Simulation summary

With optPBE-vdW, we obtain for ScYNa2Se4 [#10] a bulk modulus B0 of 42 GPa.
With r2SCAN, we obtain for Sr3Ba3P3ICl2 [#8] ((001) in-plane biaxial strain of -1.2%) a V/N of 34 Å³/atom.
Calculations on SnNi6Sb [#187] with PBEsol yield a theoretical band-gap energy of 0.0 eV.
Calculations on AlHfSc2N [#123] with PBEsol yield a C33 of 307.8 GPa, a C44 of 84.54 GPa, an intraband plasma frequency ωp (isotropic average) of 3.962 eV, an in-plane Drude plasma frequency of 3.925 eV, a ħω_p,c of 4.034 eV and a mean ρ0 × λ over crystal directions of 14.18 10⁻¹⁶ Ω m².
Calculations on NaLiCdTiO4 [I-4] with LDA yield a direction-averaged optical dielectric constant of 3.642, a n∞ (orientational average) of 1.908 and a birefringence n∥ − n⊥ relative to the optic axis of 0.066.
Calculations on LiCd2AlSe4 [I-42m] with PET-MAD-S 1.6 (machine-learned potential) yield a C44 of 27.19 GPa, a Poisson's ratio from the Hill-averaged bulk and shear moduli of 0.314, a polycrystalline longitudinal sound velocity of 3.817 km/s, a polycrystalline transverse sound velocity of 1.988 km/s and a Debye characteristic temperature from elastic data of 223.8 K.
Calculations on MoTa2Zr [#123] with optB88-vdW yield a DOS near EF (about ±0.2 eV) of 1.173 states/eV per atom and an average vF of 3.990 10⁵ m/s.
With optB88-vdW, we obtain for SnGeSSe [Pmmn] (at 1 GPa) a V/N of 25 Å³/atom.
Calculations on AlGaZnSeTe3 [#1] (in the unit cell of ZnInAlSeTe3) with HSE12 (remark: without LO-TO splitting) yield an ω_max(Γ) of 330 1/cm.
With PBEsol, we obtain for Al3PAsSb [#20] (pressurized to 3 GPa) (remark: without LO-TO splitting) an ω_max(Γ) of 440 1/cm.
With PET-MAD-S 1.6 (machine-learned potential), we obtain for GaZn2Rh [#123] a lowest q = 0 optical phonon frequency ν_opt (minus sign if imaginary) of 130.4 1/cm.
Calculations on CrCoCu2O4 [#12] ((001) in-plane biaxial strain of +2.4%) with PBEsol yield a unit-cell parameter a of 5.008 Å, a lattice parameter b of 2.956 Å, a lattice constant c of 11.20 Å, a ρ of 6.048 g/cm3, a ⟨dNN⟩ of 1.855 Å and a d_min(O–first shell) of 1.820 Å.
With PBEsol, we obtain for AgMoHf2 [#225] a V/N of 18 Å³/atom.
Calculations on CoCu2Ru2 [#71] with PET-OMat-S (machine-learned potential) yield a lowest q = 0 optical phonon frequency ν_opt (minus sign if imaginary) of 106.6 1/cm.
With HSE06, we obtain for CdZn2S2Se [C222] a theoretical band-gap energy of 1.8 eV.
With HSE06, we obtain for NiTiZrSi3 [#38] a ΔHf of -0.5 eV atom⁻¹.
Calculations on YGa2Si2 [P-3m1] with r2SCAN yield a ρ of 4.707 g/cm3, a ⟨dNN⟩ of 2.592 Å, a unit-cell parameter a of 4.260 Å, a lattice constant c of 6.387 Å and an avg. NN distance at the Y site (12 neighbors) of 3.143 Å.
Calculations on ZnLaAs [#63] with r2SCAN yield a V/N of 23 Å³/atom.
With PBEsol, we obtain for Zn2TaHf [#123] a lowest q = 0 optical phonon frequency ν_opt (minus sign if imaginary) of 108.0 1/cm, a phonon-induced electrical resistivity parallel to the basal plane at room temperature of 16.85 μΩ·cm, a phonon contribution to the c-axis resistivity at room temperature of 39.53 μΩ·cm, an electron-phonon coupling constant λ of 0.488 and an electron mean free path at room temperature of 6.092 nm.
Calculations on CuPtF6 [R-3] (+2% uniaxial strain along [0001], other dimensions held) with SevenNet-0 (machine-learned potential) (remark: without LO-TO splitting) yield an ω_max(Γ) of 514 1/cm.
Calculations on CoHf4 [#87] (pressurized to 6 GPa) with PBEsol yield a lowest q = 0 optical phonon frequency ν_opt (minus sign if imaginary) of 52.76 1/cm.
Calculations on CdAgNaGeSe4 [#82] with PET-MAD-S 1.6 (machine-learned potential) yield a C44 of 11.69 GPa, a maximum zone-centre vibrational frequency of the computational cell of 264.7 1/cm, a Poisson's ratio from the Hill-averaged bulk and shear moduli of 0.388, a polycrystalline longitudinal sound velocity of 3.193 km/s, a polycrystalline transverse sound velocity of 1.366 km/s and a Debye characteristic temperature from elastic data of 152.6 K.
With PBEsol, we obtain for NbHfCN [#187] an electrical resistivity at 300 K of 28 μΩ·cm.
With PET-MAD-S 1.6+D3(BJ) (machine-learned potential), we obtain for CdZn2MgSTe3 [#6] a shear modulus (VRH average) of 18.12 GPa, an isotropic Young's modulus in the Voigt–Reuss–Hill (VRH) scheme of 48.23 GPa, a maximum zone-centre vibrational frequency of the computational cell of 337.8 1/cm, an enthalpy of mixing ΔH_mix from the Pm end members MgZn3STe3 and MgCd3STe3 of -17.18 meV/atom, a Poisson's ratio from the Hill-averaged bulk and shear moduli of 0.331 and a polycrystalline longitudinal sound velocity of 3.780 km/s.